Q: What does HSE06 hybrid DFT give for V_N near the Al2O3/GaN(0001) interface (1.5 Å into the GaN from interface 1, the Ga face, (0001), of GaN against Al2O3) (remark: one site in one model; a metastable level; this method missed its lab check)?
A: The E(0/-1) − E_V, with E_V of GaN is 2.74 eV.